ωB97M-V/SMD//B3LYP-D4 gives Sc–O bond cleavage in ScCl2(H2O)-OSc(OH)2(H2O) (a cluster model of Sc2O3) by H2O2 in aqueous solution with the reagent's O–O bond left intact (3 further explicit waters, etchant at 1 mol/L, a path on which the metal first binds the new group) (remark: this method missed its lab check; the metal has fewer neighbors than in many solids, so may react far more easily than its film; the metal may hold too few waters; ωB97M-V's barriers on metals are below measured ones; forms with a further bridge, which can be much lower, were left out) a Gibbs free energy barrier at 25 °C (largest rise from the reactants or any preceding minimum) of 54.0 kJ mol⁻¹ and a lg(k/s⁻¹) per bond from Eyring theory at 25 °C and c(etchant) = 1 mol/L of 3.3.
r2SCAN-D4/SMD//B3LYP-D4 predicts that H3PO4-assisted hydrolysis of the Ge–Si bond in the SiGe cluster model GeH(SiH3)(OH)-SiH3 in aqueous solution (3 further explicit waters, etchant at 1 mol/L, direct path with no adduct) (remark: this method missed its lab check; ωB97M-V's barriers for Ge and SiGe are far above those from measured etch rates) has a Gibbs free energy barrier at 25 °C (largest rise from the reactants or any preceding minimum) of 161.4 kJ mol⁻¹ and a lg(k/s⁻¹) per bond from Eyring theory at 25 °C and c(etchant) = 1 mol/L of -15.5.